DFT results

A surface O atom (bonded to H and Si, and to Al of the adsorbate; donating an H bond to O; level with the adsorbate-free surface's top heavy atom) beside intact adsorbed AlEt3 on (101) surface of α-cristobalite SiO<sub>2</sub> with a single-silanol density of 4.9 nm⁻² (0.61 nm⁻² coverage) was studied in HSE06 ΔSCF on r²SCAN+rVV10 geometries (remark: its lab check passed, but had no case like this), where its O 1s core ionization energy (relative to the vacuum level of the surface with no adsorbate, calibrated using one experimental peak) equals 539.24 eV and its O 1s binding energy shift relative to the substrate peak equals 1.29 eV.